compound; symmetry; functional; energy of formation [eV per atom]
Cu2HgSiSe2Te2; Fmm2; DFT-PBEsol; -0.16